compound & symmetry & system & functional & result \\
\hline
AgBeAlTe3 & Cc & non-spin-polarized & r2SCAN+rVV10 & mass per unit volume 5.30 g/cm3; cohesive energy per atom 3.42 eV atom⁻¹ \\
Au2Ge5 & Pmma & - & r²SCAN & mass per unit volume 8.34 g/cm3; energy relative to competing phases 70 meV atom⁻¹; cohesive energy per atom 3.68 eV atom⁻¹; Fermi-level density of states 0.23 per eV per atom \\
Na3Fe5O9 & C2/c & - & r2SCAN+U & mass per unit volume 3.81 g/cm3; energy relative to competing phases 10 meV atom⁻¹ \\
TiGe2O4 & P42/mbc & - & r²SCAN & mass per unit volume 4.42 g/cm3; energy relative to competing phases 89 meV atom⁻¹; cohesive energy per atom 5.52 eV atom⁻¹ \\
Cu2CdSiSe4 & Pmn2_1 & - & r²SCAN & mass per unit volume 5.40 g/cm3; energy relative to competing phases -2 meV atom⁻¹; cohesive energy per atom 3.43 eV atom⁻¹ \\
Ni2SnSb & Pmma & - & r2SCAN+rVV10 & mass per unit volume 8.85 g/cm3; energy relative to competing phases 9 meV atom⁻¹; cohesive energy per atom 4.29 eV atom⁻¹; Fermi-level density of states 0.51 per eV per atom \\
TcSi23O48 & C2 & - & r²SCAN & mass per unit volume 2.71 g/cm3; energy relative to competing phases 44 meV atom⁻¹; cohesive energy per atom 6.39 eV atom⁻¹ \\
Ti2CuHg & P4mm & - & r²SCAN & mass per unit volume 9.08 g/cm3; cohesive energy per atom 3.54 eV atom⁻¹; Fermi-level density of states 0.573 per eV per atom \\
TiW2MnFe5Al3 & I-4m2 & - & r²SCAN & mass per unit volume 9.46 g/cm3; energy relative to competing phases 34 meV atom⁻¹; cohesive energy per atom 5.02 eV atom⁻¹ \\
Sc4AlZrN4 & P6_3/mmc & - & r2SCAN+rVV10 & mass per unit volume 4.41 g/cm3; energy relative to competing phases 73 meV atom⁻¹; cohesive energy per atom 6.42 eV atom⁻¹; Fermi-level density of states 0.28 per eV per atom \\
TmMg7B16 & P6/mmm & - & r²SCAN & mass per unit volume 3.60 g/cm3; energy relative to competing phases 21 meV atom⁻¹; Fermi-level density of states 0.20 per eV per atom \\
SrV2F12 & C2/c & no spin & r2SCAN+U+rVV10 & mass per unit volume 3.53 g/cm3 \\
LiIr & P6_3/mmc & - & r2SCAN+rVV10 & mass per unit volume 12.58 g/cm3; energy relative to competing phases 25 meV atom⁻¹; cohesive energy per atom 4.81 eV atom⁻¹; Fermi-level density of states 0.53 per eV per atom \\
LiCd15Ge15BiAs32 & P-4 & - & HSEsol & mass per unit volume 5.64 g/cm3; energy relative to competing phases 23 meV atom⁻¹ \\
La3DyNi4 & P3m1 & - & r²SCAN & mass per unit volume 6.72 g/cm3; energy relative to competing phases 54 meV atom⁻¹; Fermi-level density of states 1.05 per eV per atom \\
CaTbTl2 & P4/mmm & - & r²SCAN & mass per unit volume 9.10 g/cm3; energy relative to competing phases 9 meV atom⁻¹; Fermi-level density of states 0.53 per eV per atom \\